Calculated properties

At the dielectric-dependent range-separated hybrid r2SCAN level, Cl on Se's site in free-standing monolayer SnSe (puckered) (remark: depends on the cell's size; the same atoms are lower as another defect; one charge is never the lowest in HSE06 (negative U); such values missed their lab check) shows a transition level above valence band (0/-1) of 1.24 eV, a transition level below conduction band (0/-1) of 0.95 eV and a transition level relative to the vacuum level (0/-1) of -3.84 eV.
According to r2SCAN, C on O's site next to Lu on Hf's site in monoclinic HfO2 [P21/c] (charge +2, at a 3-fold site of O, C1 symmetry, atom: the defect's C, with 2 O, 2 Hf and 1 Lu as neighbours) has an on-site force constant (stiffest axis, with all other atoms held) of 34.1 eV/Å², an on-site force constant (middle axis, with all other atoms held) of 24.1 eV/Å² and an on-site force constant (softest axis, with all other atoms held) of 9.84 eV/Å².
At the r2SCAN on r2SCAN+rVV10 geometries level, the reaction Si-O + HF → Si-F + H-O of one molecule with one Si-O bond in amorphous Al2SiO5 (at one 1.58 Å bond picked for a low transition state, with the attacked Si bonded to 4 O, and the leaving O to 1 Si and 1 Al at an angle of 142° to the bond) (remark: the same calculation in r2SCAN+rVV10 missed its lab check on reaction energies; a learned potential made the glass; other bonds change too; the search is unsure in glasses with a metal; the attacked bond doesn't fully break) shows a reaction energy (from the free gas and the empty glass, negative if favourable) of -0.36 eV.
At the HSE06 on r2SCAN+rVV10 geometries level, a free-standing (10-10) film of 3 cation layers cut from hexagonal (P-3m1) La2O3 (indices defined for lattice constants 3.9, 3.9, 6.1 Å, nothing adsorbed) (remark: this method missed its lab check; the k-mesh can miss a band edge) shows an ionisation energy (from the bulk band edge, mean of both faces) of 6.13 eV.
According to PBE0-D3(BJ), gaseous AlMe2(hmds) (hmds: bis(trimethylsilyl)amido) has a dipole moment of 0.11 D, a HOMO energy of -6.74 eV, a calculated HOMO-LUMO gap of 6.32 eV, a zero-point energy of 787.5 kJ/mol, a standard entropy at 298 K of 634 J/(mol K) and a harmonic wavenumber of the strongest infrared band of 989 cm-1.
At the HSE06 level, the As-vacancy pair (As_{Si}–v_{O}) in α-quartz SiO2 (charge 0, spin 1/2, about C1 symmetry, nucleus: As with 3 O at 1.77 to 1.78 Å, part of the defect, 2.93 Å from the atom with the most spin) shows a quadrupole coupling eQVzz/h of ⁷⁵As of -172 MHz, a field-gradient asymmetry η of 0.17, a net spin on the atom (in its Voronoi cell) of 0.170 electrons, a net s spin on the atom (in its PAW sphere) of 0.067 electrons, a net p spin on the atom (in its PAW sphere) of 0.024 electrons and a net d spin on the atom (in its PAW sphere) of 0.010 electrons.
At the HSE06 level, oxygen vacancy (V_O) close to the interface between amorphous HfO2 and amorphous InGaZn4O7 (site in the amorphous HfO2 film, 0.2 Å off interface 1, bonds to 2 hafnium and 1 zinc) (remark: one site in one model; one charge is only metastable; the defect moves or rebonds away from this site; includes a wider rearrangement of the stack; not converged with the cell's size; a lower structure may be missing; this method missed its lab check) shows a transition level above valence band of amorphous InGaZn4O7 (+2/+1) of 5.34 eV, a transition level below conduction band of amorphous InGaZn4O7 (+2/+1) of -2.86 eV, a transition level above valence band of amorphous HfO2 (+2/+1) of 5.05 eV and a transition level below conduction band of amorphous HfO2 (+2/+1) of 0.51 eV.
According to PBEsol on HSE06 geometries, C on the Al site (C_{Al}) in alpha-Al2O3 [#167] (charge 0, spin 1/2, about C3 symmetry, nucleus: O with 4 Al at 1.85 to 2.00 Å, 3.86 Å from the atom with the most spin, mean of 3 alike) has an isotropic ¹⁷O hyperfine coupling a of -8.73 MHz, an axial ¹⁷O hyperfine coupling b (A∥ = a + 2b) of -0.86 MHz, a quadrupole coupling eQVzz/h of ¹⁷O of 2.48 MHz and a net spin on the atom (in its Voronoi cell) of 0.006 electrons.